## tetragonal HfCrRh₁₄ (P4/mmm, No. 123)
DFT-r2SCAN results
mean Bader basin volume V_Bader of Hf: 11.3 Å3
mean Bader basin volume V_Bader of Cr: 9.9 Å3
mean Bader basin volume V_Bader of Rh: 14.5 Å3

## orthorhombic Ba₃ZnB₅O₁₀(PO₄) (BZBP) (Pmn2₁, No. 31)
DFT-r2SCAN results
mean Bader basin volume V_Bader of Ba: 24.1 Å3
mean Bader basin volume V_Bader of Zn: 10.1 Å3
mean Bader basin volume V_Bader of B: 1.4 Å3
mean Bader basin volume V_Bader of P: 2.8 Å3
mean Bader basin volume V_Bader of O: 15.0 Å3

## tetragonal Sr₅Mg₃ (P4/mmm, No. 123)
DFT-r2SCAN results
cell volume per atom: 41.8 Å³/atom

## SrMgIn2Ga2 (P-3m1)
DFT-r2SCAN results
n(Ga 4p) per atom summed over filled states: 2.5
occupied Ga 4p band centre relative to EF: -2.79 eV

## Ni3InSnS2 (R-3m)
DFT-r2SCAN results
μ_0M_s: 0.027 T
spin polarisation at the Fermi level: -8 %

## hexagonal ScCrP (P6̄2m, No. 189)
DFT-r2SCAN results
largest on-site spin moment (sphere-integrated): 2.37 μ_B

## tetragonal Ra₄NpN₅ (I4, No. 79)
DFT-r2SCAN results
density-of-states mass of conduction electrons: 5.1 m0
NC (300 K): 2.9e+20 cm⁻³
energy difference between the first and second conduction bands: 0.46 eV
effective mass of a hole (m*h): 1.0 m0
hole DOS mass mdh: 3.5 m0
hole effective density of states (Nv) at room temperature: 1.6e+20 cm⁻³

## cubic HfNiPdZn (F4̄3m, No. 216)
DFT-r2SCAN results
ħω_p (intraband, unscreened): 5.42 eV
lowest plasmon energy ħω_pl: 6.10 eV
localised surface plasmon Q factor (−ε1/ε2) for 633 nm light: 0.03
solar absorptance αs (opaque): 39 %
daylight transmittance of a 10 nm film: 39 %
average interband ε₂ between 800 and 2500 nm: 36